Q: What does r²SCAN give for orthorhombic titanium diphosphide (Pnma)?
A: The average volume per atom is 14.2 Å³ per atom.